- orthorhombic Ga2Se3 (space group Imm2): the Wannier-Mott model (on r2SCAN's masses and permittivity) effective Bohr radius of the Mott-Wannier exciton 27.2 Å, Wannier-Mott exciton binding energy 0.039 eV
- CdAl2Se4 (space group Fd-3m): the Wannier-Mott model (on r2SCAN's masses and permittivity) effective Bohr radius of the Mott-Wannier exciton 42.3 Å, Wannier-Mott exciton binding energy 0.024 eV
- antiperovskite Rb3AuO (space group Pm-3m): the Wannier-Mott model (on r2SCAN's masses and permittivity) effective Bohr radius of the Mott-Wannier exciton 9.1 Å, Wannier-Mott exciton binding energy 0.171 eV
- InAlS3 (space group Cc): the Wannier-Mott model (on r2SCAN's masses and permittivity) effective Bohr radius of the Mott-Wannier exciton 13.1 Å, Wannier-Mott exciton binding energy 0.104 eV
- KInS2 (space group R-3m): the Wannier-Mott model (on r2SCAN's masses and permittivity) effective Bohr radius of the Mott-Wannier exciton 6.2 Å, Wannier-Mott exciton binding energy 0.231 eV
- CdZnS2 (space group #122): the Wannier-Mott model (on r2SCAN's masses and permittivity) effective Bohr radius of the Mott-Wannier exciton 24.5 Å, Wannier-Mott exciton binding energy 0.054 eV
- Cd2ZnS3 (space group #36): the Wannier-Mott model (on r2SCAN's masses and permittivity) effective Bohr radius of the Mott-Wannier exciton 23.4 Å, Wannier-Mott exciton binding energy 0.057 eV
- LiCu3Te2 (space group #166): the Wannier-Mott model (on r2SCAN's masses and permittivity) effective Bohr radius of the Mott-Wannier exciton 61.4 Å, Wannier-Mott exciton binding energy 0.010 eV